1. low-density a-InGaZnO<sub>4</sub> (ρ = 4.75 g/cm³), H atom (neighbours Ga at 1.69 Å (which has 4 O), In at 2.12 Å (4 O), In at 2.34 Å (4 O); nearest O at 2.50 and 2.52 Å) at an O vacancy holding one H (charge +1; as H on metal; the missing O was bonded to 2 In and 1 Ga; nearest metals Ga at 1.7 Å, In at 2.2 Å, In at 2.3 Å, Ga at 3.0 Å and Zn at 3.1 Å): LAK on r2SCAN geometries (remark: such values missed their lab check, which had only other elements; a learned potential made the glass) ²H quadrupole coupling constant C_Q 0.058 MHz, asymmetry parameter η of the electric field gradient tensor 0.46